Hf₃PtAl₃Ge₂ (P-62m), (10-10) face, thickness t = 11.7 Å / GGA-PBEsol / average DOS within approximately ±0.2 eV of the Fermi level 0.556 states/eV per atom
NbRuCu (I4mm), (1 1 0) face, thickness t = 11.4 Å / HISS / average DOS within approximately ±0.2 eV of the Fermi level 0.413 states/eV per atom
PtAg, thin (110)-oriented layer, parent-cubic {100} orientation, thickness of about 8 Å, with replacement of the outermost silver by cadmium / BEEF-vdW (remark: doubtful) / average DOS within approximately ±0.2 eV of the Fermi level 0.642 states/eV per atom
Y₂ScZr₃N₆ (C2/m), (0 1 0) face, thickness t = 4.9 Å / HSE / average DOS within approximately ±0.2 eV of the Fermi level 0.303 states/eV per atom
ordered Hf₀.₅Zr₀.₅STe (C2/m), 2D slab, 1L nanosheet / optB88-vdW / average DOS within approximately ±0.2 eV of the Fermi level 0.128 states/eV per atom
IrAl₂ (P-62m), (10-10) face, thickness t = 6.1 Å / HISS (remark: doubtful) / average DOS within approximately ±0.2 eV of the Fermi level 0.336 states/eV per atom
Ti4TaRu (C2/m), (010) surface, 4.5 Å film / GGA-PBEsol / average DOS within approximately ±0.2 eV of the Fermi level 1.581 states/eV per atom
V5Al2 (C2/m), (001) surface, 13.2 Å film / GGA-PBEsol / average DOS within approximately ±0.2 eV of the Fermi level 1.216 states/eV per atom
YRh₂As₂ (P4/nmm), (1 0 0) face, thickness t = 6.2 Å / AM05 / average DOS within approximately ±0.2 eV of the Fermi level 0.833 states/eV per atom
SrNiSi₂ (R-3m), (10-10) face, thickness t = 5.6 Å / TM (remark: doubtful) / average DOS within approximately ±0.2 eV of the Fermi level 0.421 states/eV per atom
TiMo2 (P-3m1), (10-11) surface, 8.9 Å film / r2SCAN+rVV10+SOC / average DOS within approximately ±0.2 eV of the Fermi level 1.171 states/eV per atom
Hf₃Pd₂NiGaAl₂, thin (010)-oriented layer, film thickness ca. 12 Å, Miller–Bravais indices {10-10} in the hexagonal parent, Cu substitution at the outermost Pd positions / r²SCAN / average DOS within approximately ±0.2 eV of the Fermi level 0.590 states/eV per atom
ZrTiSi (I4/mmm), (0 0 1) face, thickness t = 14.7 Å / HSE12s / average DOS within approximately ±0.2 eV of the Fermi level 0.776 states/eV per atom
Ag₃Cu₄ (R-3m), (11-20) face, thickness t = 5.5 Å / r2SCAN+SOC (remark: doubtful: the k-mesh, or the interpolation on it, may be too coarse) / average DOS within approximately ±0.2 eV of the Fermi level 0.321 states/eV per atom
Au₃Sn₂Ge₂ (C2/m) / vdW-DF3-opt2 / average DOS within approximately ±0.2 eV of the Fermi level 0.328 states/eV per atom
NbIr₈ (I4/mmm) / TASK / average DOS within approximately ±0.2 eV of the Fermi level 0.787 states/eV per atom